First-principles data

formula & space group & case & theory & remark & work function φ [eV] \\
\hline
intermetallic TiNiAl$_{2}$(110) surface & P4/mmm & 6.0-Å-thick slab & DFT (LDA) & - & 4.54 \\
intermetallic TiRh$_{2}$Al(100) surface & I4/mmm & 8.2-Å-thick slab & DFT (LDA) & - & 4.67 \\
InGaAs2 & Amm2 & (010) surface, 8.2 Å film & DFT-HSE06 & - & 4.48 \\
intermetallic Ca$_{3}$Mg$_{2}$Ga$_{4}$(110) surface & C2/m & 12.4-Å-thick slab & DFT-HSE06 & - & 3.26 \\
scandium indium sulfide Sc$_{2}$In$_{2}$S & R$\bar{3}$m & (11$\bar{2}$0) facet, 5.2-Å-thick slab & DFT-r2SCAN & - & 3.63 \\
NbNiAs & - & (100) film, about 9 Å thick & DFT (LDA) & - & 4.84 \\
GdPdAl & P-62m & (10-10) surface, 6.2 Å film & optPBE-vdW & - & 3.06 \\
intermetallic CaPdBi & - & film with its surfaces parallel to the (110) planes, ≈7 Å thick, Ca → Y substitution at the outermost Ca sites & DFT-HSE06 & - & 4.17 \\
TaW$_{2}$S$_{4}$Se$_{2}$ & - & Sb$_{\mathrm{Ta}}$ center in a sheet, 1 out of 5 & DFT-PBEsol & doubtful & 5.19 \\
intermetallic Nb$_{5}$VW$_{4}$(101) surface & P4/mmm & 12.5-Å-thick slab & HISS & - & 3.78 \\
intermetallic SrMgSn(010) surface & Pnma & 4.9-Å-thick slab & mBEEF & - & 2.93 \\
intermetallic YbPdZn & - & film with its surfaces parallel to the (001) planes, thickness ≈ 8 Å & DFT-r2SCAN & - & 2.73 \\
zirconium nickel germanide ZrNiGe & Pnma & (001) facet, 3.6-Å-thick slab & DFT-PBEsol & - & 3.61 \\
palladium telluride PdTe$_{5}$ & P2/m & (100) facet, 15.3-Å-thick slab & DFT-PBEsol & - & 4.68 \\
YRh$_{2}$B$_{2}$C(100) surface & I4/mmm & 7.5-Å-thick slab & SCAN+rVV10 & - & 4.42 \\
tungsten titanium oxide WTiO$_{4}$ & P2$_{1}$2$_{1}$2 & (100) facet, 11.6-Å-thick slab & SOGGA & - & 5.11 \\
intermetallic YPt$_{2}$Al(10$\bar{1}$0) surface & P6$_{3}$/mmc & 11.2-Å-thick slab & DFT-r2SCAN & - & 3.67 \\
TiMo3 & Fm-3m & (110) surface, 4.4 Å film & r²SCAN+SOC & - & 4.51 \\
LaRhSiN(100) surface & P4/nmm & 5.9-Å-thick slab & r²SCAN+SOC & - & 3.38 \\
intermetallic ScCu$_{3}$Ga$_{2}$(10$\bar{1}$0) surface & P6$_{3}$/mmc & 10.7-Å-thick slab & DFT-PBEsol & - & 4.63 \\
ScCo2BSi & I4mm & (100) surface, 5.4 Å film & vdW-DF2 & - & 4.13 \\
intermetallic Hf$_{2}$Rh$_{2}$Au(100) surface & P4/mbm & 7.4-Å-thick slab & DFT-HSE06 & - & 3.84 \\
GeBiGaTe4 & C2/m & sheet, 1 layer & DFT (LDA) & doubtful & 4.95 \\
ordered Sn$_{0.25}$Ge$_{0.75}$(100) surface & P2/m & d$_{slab}$ = 20.5 Å, hydrogen termination & MS-B86bl & doubtful: a label or description may not fit the structure that was computed & 4.25 \\
TiSe (titanium monoselenide) & - & film with its surfaces parallel to the (11$\bar{2}$0) planes, ≈8 Å thick, Se → S substitution at the outermost Se sites & rev-vdW-DF2 & - & 3.79 \\
intermetallic RuPt(110) surface & P4/nmm & 7.6-Å-thick slab & WC & - & 5.16 \\
ordered Hf$_{2}$Sn$_{0.5}$Ge$_{0.5}$(101) surface & P4/mcc & 6.3-Å-thick slab & DFT-r2SCAN & - & 3.56 \\
tantalum tungsten oxide Ta$_{2}$WO$_{6}$ & P4$_{2}$/mnm & (001) facet, 16.9-Å-thick slab & DFT-HSE06 & - & 3.47 \\
intermetallic RuAl$_{2}$(101) surface & I4/mmm & 14.6-Å-thick slab & DFT-HSE06 & doubtful: the k-mesh, or the interpolation on it, may be too coarse & 4.29 \\
lanthanum zinc arsenide LaZn$_{2}$As$_{2}$ & - & film with its surfaces parallel to the (10$\bar{1}$1) planes, slab thickness of about 10 Å, indexed in the ordered cell, Zn atoms nearest the surface replaced with Ga & DFT-r2SCAN & - & 3.48 \\
rhodium palladium arsenide RhPdAs & P$\bar{6}$2m & (10$\bar{1}$0) facet, 11.1-Å-thick slab & DFT-PBEsol & - & 4.78 \\
intermetallic FePd$_{2}$Cu(100) surface & I4/mmm & 5.8-Å-thick slab & DFT-PBEsol & - & 4.83 \\